Calculations on NbTa2Mo [Fm-3m] with r2SCAN yield an atomic volume of 17.3 Å³ per atom.
With optB88-vdW, we obtain for Ni2PtCo [P4/mmm] a computed band gap of 0.00 eV.